EuRh₂Ge₂ (100) [No. 139], 8.2 Å film | DFT-PBEsol | magnetization M: 1.37 μ_B/atom